Simulation summary

When sodium-doped SnSe with a dopant concentration of 10^19.05 cm⁻³, grown at 500 °C and anion share 1 is calculated with VASP (PBEsol with hybrid band edges) (remark: in holes, at the solubility limit), the log10 of the doping limit per cm³ is 20.05.
When a La4Sn(100) slab [I4/m, No. 87] is calculated with r2SCAN+rVV10, the surface energy is 0.92 J/m2.
When CaNaO9Sb3 [R-3, No. 148] is calculated with PBEsol, the mean surface energy of the equilibrium shape is 0.55 J/m², the share of the equilibrium shape on its main form of face is 56 %, the flatness of the equilibrium shape is 4.08, the elongation of the equilibrium shape is 1, the sphericity of the equilibrium shape is 0.69 and the formation energy of a 5 nm particle is -1.760 eV per atom.
When the Fe Σ5(310) GB with both B and Y is calculated with VASP (PBEsol), the boundary energy is -1.21 J/m², the segregation energy is -2.18 eV per solute and the boundary expansion is 1.15 Å.
When Si: silicon with 1 Ge and 1 P added, and 3 Si removed, in charge state −2, structure 178ebb is calculated with our DFT code (PBEsol), the energy from the start is -0.28 eV.
We ran r2SCAN hyperfine tensors in a cluster-correlation expansion on the NV⁻ center with Ge at the cap site in 3C-SiC containing 1.8% ¹³C and 1.8% ²⁹Si under (+1, +1, 0)% strain and found that its Ramsey time T2* is 0.913 µs and its Hahn-echo time T2 is 1.81 ms.
We ran r2SCAN+rVV10 on the (210) surface of ScPd3B [Pm-3m] (remark: perhaps lowered by a distortion) and found that its surface energy is 1.56 J/m2.
When Ba2BiTaO6 [R-3] is calculated with r2SCAN, the energy of formation is -2.77 eV/atom.